rev-vdW-DF2//r²SCAN+rVV10 run on bare amorphous HfO2, reaction Hf(NMe2)4 → Hf(NMe2)3* + NMe2* (Hf(NMe2)4 = tetrakis(dimethylamido)hafnium) at a full inhibitor layer of butanethiol (bound by BuSH → C4H9S* + H*; 0.8 per nm²), 1.19 nm² cell (remark: not checked against measurements; an unconfirmed saddle; one patch of a glass that a learned potential made) finished: TS energy relative to separated reactants = -1.51 eV, activation energy from the adsorbed state = 1.14 eV, increase in TS energy caused by the inhibitor, relative to the uninhibited surface, each at its best site = 1.42 eV
transition-state theory on rev-vdW-DF2//r²SCAN+rVV10 run on TiN(100) (clean surface), reaction MoCl5 → MoCl4* + Cl* at a full inhibitor layer of benzoic acid (bound by PhCOOH → C7H5O2* + ½ H2; 5.6 per nm²), less one molecule per cell,, 1.78 nm² supercell, gas pressure 10 Pa (remark: not checked against measurements; each molecule is taken to wait as the bound ion; from a constrained structure, not a true saddle; the adsorbed precursor is ionized, so this holds only at about one per cell; the top may be a constrained point on the way into the layer; with estimated vibrations) finished: log10 of the site-normalized net reaction rate in s⁻¹ at 250 °C, with competing channels neglected = -21.4, log10 of the site-normalized net reaction rate in s⁻¹ at 400 °C, with competing channels neglected = -16.1, log10 of the site-normalized net reaction rate in s⁻¹ at 550 °C, with competing channels neglected = -13.5